bare Ir(111) slab, surface Ir atom (bonded to 9 Ir, and to Ti of the adsorbate; level with the adsorbate-free surface's top heavy atom; one of 2 alike) beside reacted TiI4 (split into I2Ti (on Ir) and 2 × I (on Ir)), at a coverage of 0.98/nm²
functional: r2SCAN on r2SCAN+rVV10 geometries
remark: other products may be lower
ground-state q_Bader(Ir): -0.33 e
Bader atomic charge q(Ir) in the core-hole final state, hole charge counted: -0.45 e

7.6×10²⁰ cm⁻³ Ge-doped SiC (polytype 3C, F-43m, C-site dopant fraction 1.56%), periodic dopants in charge state q = 0, undoped lattice parameters from r2SCAN, w/o SOC
functional: r2SCAN
remark: not checked against measurements; the valence band edge is ill-defined
doping-induced shift of the lowest sublevel of the split valence band edge: -0.166 eV
spectral weight (SW) of the lowest of the levels split from the top of the valence band: 66 %
Ev(doped) − Ev(undoped) for the second-lowest sublevel of the split edge: 0.482 eV
spectral weight of the second-lowest sublevel of the split valence band edge: 31 %